Calculated properties

HSE06 hybrid DFT run on nitrided SiO2 film on the Si(001) substrate, Si atom (bonded to 1 H at 1.50 Å, 1 N at 1.75 Å and 2 Si at 2.33 to 2.35 Å; bonded to the added H; 1.3 Å into the Si from the interface) at a regular Si-Si bond with added H (charge -1; 1.2 Å into the Si from the interface) in a stack (remark: one small model of the interface; atoms move off their sites) finished: Si IAO charge (ground state) = 0.53 e